At the HISS + one-dimensional multiphonon theory with HSE06 coupling level, Zr on Hf's site next to a vacancy of O in monoclinic HfO2 [P21/c] (on the O site with 3 Hf neighbours at a mean 2.08 Å, net spin 1 μB at charge +1 and 0 μB at charge 0, in a metastable form at charge 0) (remark: other routes probably dominate; such values missed their lab check badly, and real capture can be far faster) shows a σn (direct multiphonon, 300 K, q = +1) of 3e-17 cm².
According to HISS + one-dimensional multiphonon theory with HSE06 coupling, C_O in alpha-quartz silicon(IV) oxide (total spin moment of 1 μB in the +1 charge state and 2 μB in the 0 charge state, with a metastable structure in the +1 charge state) (remark: one charge is never the lowest (negative U); such values missed their lab check badly, and real capture can be far faster) has a direct multiphonon hole capture cross-section at room temperature, charge state 0 of 2.1e-17 cm².
According to r2SCAN + one-dimensional multiphonon theory with HSE06 coupling, Ni on Si's site in 3C-SiC [F-43m] (net spin 2 μB at charge 0 and 3 μB at charge -1) (remark: other routes probably dominate; such values missed their lab check badly, and real capture can be far faster) has a σn (direct multiphonon, 300 K, q = 0) of 6.4e-18 cm².
According to r2SCAN + one-dimensional multiphonon theory with HSE06 coupling, Nb_Ga in GaN (gallium mononitride) (net spin moment: 1 μB for charge +1, 2 μB for charge 0) (remark: one charge would lose its carrier to a band; other routes probably dominate; such values missed their lab check badly, and real capture can be far faster) has a σn (direct multiphonon, 300 K, q = +1) of 3.3e-20 cm².